r2SCAN+rVV10 predicts that the etch step (*O)2SiF2 + HF(g) + NH3(g) → (*O)SiF3 + *OH + NH3(g) (HF breaking the Si-O back bond, with NH3 as the proton's relay; once the site has reacted with 1 HF) on α-cristobalite SiO2(101) slab terminated with F at an areal density of 4.9 nm⁻² (in-plane cell area of 1.63 nm²) (remark: the saddle covers only a later part of the step; charges from the smooth valence density) has a QTAIM charge of the reacting Si atom in the transition state of 3.28 e, a QTAIM charge of the reacting O atom in the transition state of -1.50 e, a QTAIM charge of the reacting F atom in the transition state of -0.84 e and a QTAIM charge of the reacting N atom in the transition state of -1.26 e.